Computed values

r2SCAN+U predicts that NaMoF₆ (sodium molybdenum fluoride) (space group #12) has an electron effective mass along b of 12 m₀, an effective electron mass at 2° to the ab-plane normal of 19 m₀ and an effective mass mn* for electrons 2° away from the a axis of 35 m₀.
r²SCAN predicts that Er4Co3Ga16 (space group P4/mmm) has a free-carrier plasma frequency of 2.73 eV, an rms band velocity at the Fermi level of 5.64 ×10⁵ m/s, a ρ·λ of 39.4 ×10⁻¹⁶ Ω m², a minimum plasma frequency of 1.55 eV, a maximum Drude plasma frequency of 3.16 eV and a resistivity × MFP along the best axis of 30.4 ×10⁻¹⁶ Ω m².
r²SCAN predicts that Ca₃CdN (calcium cadmium nitride) (space group #221) has a mean atoms-in-molecules (AIM) basin volume for Ca of 15.3 Å^3, a mean atoms-in-molecules (AIM) basin volume for Cd of 51.8 Å^3 and a mean atoms-in-molecules (AIM) basin volume for N of 21.5 Å^3.
r2SCAN+U+rVV10 gives CsFe₂GeI₈ (space group #1) a number of electrons in occupied 5p states per Cs atom of 6.0, a band center ε_5p − E_VBM of occupied Cs states of -7.75 eV, a number of electrons in occupied 3d states per Fe atom of 6.2, a band center ε_3d − E_VBM of occupied Fe states of -4.85 eV, a number of electrons in occupied 4s states per Ge atom of 1.9 and a band center ε_4s − E_VBM of occupied Ge states of -6.49 eV.
r2SCAN+U gives Ba3PaPu2O9 (space group C2/m) a distance to the convex hull of 37 meV per atom and a calculated density of 8.13 g cm⁻³.
r²SCAN predicts that the Sc-Co-Pd compound Sc₈CoPd₂ (space group #12) has a magnitude of the Pd quadrupole coupling constant of 124 MHz and a highest nuclear quadrupole resonance frequency of palladium of 35.7 MHz.
r2SCAN + spin-orbit coupling gives KCuAsO₄ (space group #82) a spin magnetization μ₀M of 0.10 T.
r²SCAN gives the La-Co compound La₃Co₂ (space group #167) a free-carrier plasma frequency of 2.51 eV, an rms band velocity at the Fermi level of 3.29 ×10⁵ m/s, a ρ·λ of 28.2 ×10⁻¹⁶ Ω m², a minimum plasma frequency of 2.43 eV, a maximum Drude plasma frequency of 2.66 eV and a resistivity × MFP along the best axis of 24.8 ×10⁻¹⁶ Ω m².